compound; symmetry; system; method; avg. transverse strain εT [%]
B2PSb; #160; +1% axial strain in the [11-20] direction; r2SCAN meta-GGA; -0.136
InHfSc2C; #123; +1.5% axial strain in the [110] direction; r2SCAN meta-GGA; -0.258